{"compound": "Rh5Si3", "space_group": "Pbam", "system": "structure optimized with r2SCAN, axes chosen so that b > a > c", "method": "DFT-HSE06", "ballistic conductance per area (across the (111) plane) [×10¹⁵ S/m²]": 0.408}
{"compound": "polar orthorhombic HfO2 (space group Pca2_1) with 12.5% of the cations replaced by Al and 12.5% by Ta", "system": "at zero stress, single quasirandom Hf24Al4Ta4O64 supercell without domain walls, tensor axes: 1 long axis, 3 along P (P = 0 in fluorite)", "method": "r2SCAN+rVV10", "remark": "not checked against measurements", "piezoelectric constant d33,f of a clamped film (along c) [pm/V]": -7.02}
{"compound": "gas-phase dissociation Hdmae → (CH3)2NCHCH2OH + H", "system": "parent molecule: 2-dimethylaminoethanol", "method": "B2GP-PLYP-D3(BJ)//ωB97X-D3(BJ)", "remark": "not checked against measurements", "bond dissociation energy at 0 K [eV]": 3.80}
{"compound": "the reaction H2* → 2 H* on Si-terminated tetragonal MoSi2(112) precovered with 12.1 Si per nm²", "system": "1.24 nm² cell", "method": "rev-vdW-DF2", "remark": "not checked against measurements; the surface itself rearranges; the layer rearranges into a lower form than its reference", "reaction energy (each species adsorbed separately) [eV]": -1.09}
{"compound": "CH2OH* → HCHO* + H* on the Si/Ti-terminated C54-TiSi2(131) surface (lattice parameters a < b < c)", "method": "harmonic transition-state theory on r2SCAN+rVV10//rev-vdW-DF2", "remark": "the same calculation in rev-vdW-DF2 missed its lab check on barriers", "log10 of the forward rate constant in s⁻¹ (200 °C)": 8.1, "log10 of the forward rate constant in s⁻¹ (300 °C)": 8.8, "log10 of the forward rate constant in s⁻¹ (400 °C)": 9.3, "log10 of the backward rate constant in s⁻¹ (300 °C, per site at unit coverages)": 3.1}
{"compound": "Si", "space_group": "Fd-3m", "system": "Al on Si's site at the extrinsic stacking fault on (111), charge q = -1, vs. the same site in the bulk crystal", "method": "r2SCAN (VASP)", "remark": "not checked against measurements", "site energy (1.2 Å from the fault's middle, in cubic stacking) [eV]": -0.024, "site energy (2.0 Å from the fault's middle, in hexagonal stacking) [eV]": -0.026, "site energy (4.3 Å from the fault's middle, in hexagonal stacking) [eV]": -0.029, "site energy (5.1 Å from the fault's middle, in cubic stacking) [eV]": -0.019, "site energy (13.8 Å from the fault's middle, in cubic stacking) [eV]": 0.000}
{"compound": "gas-phase dissociative ionization e⁻ + MeCp → C5H4⁺ (SMILES [C]1C=CC=C1) + CH3 + 2 e⁻", "system": "parent molecule: methylcyclopentadienyl radical", "method": "PBE0-D3(BJ)//ωB97X-D3(BJ)", "remark": "not checked against measurements", "thermochemical threshold energy at 0 K [eV]": 12.95}
{"compound": "CH3C(CH2)CH3 surface species on a Mo3Si(110) slab with silicon termination", "method": "optB88-vdW//rev-vdW-DF2", "remark": "the same calculation in rev-vdW-DF2 missed its lab check", "adsorption energy (negative if bound) [eV]": -0.66, "formation energy (against CH4(g) and H2(g)) [eV]": 2.61}
{"compound": "[Sr(C5H7O2)(H2O)6]+ in aqueous media", "system": "dodecahedral, singlet, ligand bound by 2 carbonyl O; ligand, in any protonation state: acetylacetonate", "method": "ωB97M-V/SMD//B3LYP-D4 with no outer waters", "lowest Wiberg bond order from Sr to the ligand's carbonyl O": 0.05, "highest Wiberg bond order from Sr to the ligand's carbonyl O": 0.07, "lowest Wiberg bond order from Sr to water": 0.04, "highest Wiberg bond order from Sr to water": 0.05}
{"compound": "dysprosium-doped zinc blende GaN, 8.33 at.% on the cation sublattice", "system": "fully relaxed Ga44Dy4N48 supercell, one special quasi-random structure", "method": "DFT (LDA)", "remark": "not checked against measurements", "energy relative to the wurtzite phase [meV per formula unit]": 20.7}
{"compound": "transfer of one H atom from adsorbed cyclo[CH2CHCHCHCHCH] to the Ru(0001) surface to leave adsorbed C6H6", "method": "r2SCAN+rVV10//rev-vdW-DF2", "remark": "not checked against measurements", "reaction energy (each species adsorbed separately) [eV]": -0.70}
{"compound": "an O vacancy with added H near the interface of amorphous HfO2 on amorphous InGaZnO4", "system": "2.4 Å into the amorphous InGaZnO4 from interface 1", "method": "HISS", "remark": "one site in one model; one charge is only metastable; the glass itself may hold the carrier; the passivant doesn't stay bonded at the defect; includes a wider rearrangement of the stack; its depth differs with its charge; the same calculation in HSE06 missed its lab check", "transition level above valence band of amorphous InGaZnO4 (+3/+1) [eV]": 4.08}
{"compound": "substitutional Ni at the Al site 4.4 Å below the Al/Ir-terminated IrAl(110) surface", "method": "rev-vdW-DF2", "remark": "this method missed its lab check on pure metals", "substitution energy (Ni taken from ferromagnetic solid Ni, Al returned to solid Al) [eV]": 2.32}
{"compound": "gas-phase fragmentation of the rearranged PtCl4⁺ cation to Cl⁺ and neutral PtCl3", "method": "ωB97M-V//ωB97X-D3(BJ)", "remark": "not checked against measurements; a ground state's spin is unsure", "dissociation energy at 0 K [eV]": 4.35}
{"compound": "2H-WS2", "system": "Be substitutional on W", "method": "G0W0@r2SCAN + r2SCAN+rVV10 relaxation energies", "remark": "a lower state may be missing; not converged with the cell's size; not checked against measurements", "transition level above valence band (0/-1) [eV]": 0.35, "transition level above valence band (-1/-2) [eV]": 1.11}
{"compound": "hydrogen-passivated germanium (110) surface outside the reaction site", "system": "reaction GeH3CH3(g) → GeH2CH3* + H* (dissociative adsorption) at two bonded surface atoms (bare Ge and bare Ge), A = 1.36 nm² per surface cell", "method": "rev-vdW-DF2//r2SCAN+rVV10", "remark": "not checked against measurements", "adsorption energy before reaction (negative if bound) [eV]": -0.38, "reaction energy (from the separated reactants to the product) [eV]": -1.32}